DFT results

- Sr3Al3Ge2SbO14 in P321, point defect Mg_Al: r2SCAN with HSE06 band edges (remark: further charges may be stable) emission bandwidth at room temperature for electron capture by a center of charge 0 0.71 eV
- h-BN in P63/mmc, point defect Ti_i: r2SCAN+rVV10 with HSE06 band edges luminescence band width at room temperature for capture of a hole by the defect with charge 0 0.54 eV
- chalcopyrite BeGeN2, point defect Mn_Ge: r2SCAN with HSE06 band edges emission bandwidth at room temperature for electron capture by a center of charge +1 0.60 eV
- MgZn3S4 in P-43m, Mg vacancy: r2SCAN with HSE06 band edges (remark: further charges may be stable) emission bandwidth at room temperature for electron capture by a center of charge -1 0.41 eV
- sulvanite-type Cu3TaS4 in P-43m, Cl on S's site: r2SCAN with HSE06 band edges luminescence band width at room temperature for capture of a hole by the defect with charge 0 0.33 eV
- Cu2CdSiSe3S in Cm, point defect P_Si: r2SCAN with HSE06 band edges luminescence band width at room temperature for capture of a hole by the defect with charge 0 0.30 eV
- KLaTe2 in R-3m, point defect Zr_La: r2SCAN+rVV10 with HSE06 band edges (remark: further charges may be stable) luminescence band width at room temperature for capture of a hole by the defect with charge 0 0.27 eV
- LaBi3Te6 in P21/m, interstitial Te: r2SCAN+rVV10 with HSE06 band edges luminescence band width at room temperature for capture of a hole by the defect with charge +1 0.26 eV
- Ba3(BO3)P in P63/mmc, point defect O_P: r2SCAN with HSE06 band edges luminescence band width at room temperature for capture of a hole by the defect with charge 0 0.48 eV
- Si2ON2 in Cmc21, Cu on Si's site: hybrid DFT (HSE06) emission bandwidth at room temperature for electron capture by a center of charge -1 0.66 eV
- Na5Pr4Si4O16F in I-4, point defect V_Si: r2SCAN with HSE06 band edges luminescence band width at room temperature for capture of a hole by the defect with charge -4 0.62 eV
- Sr2CaWO6 in P21/c, point defect Li_Sr: r2SCAN with HSE06 band edges emission bandwidth at room temperature for electron capture by a center of charge 0 0.75 eV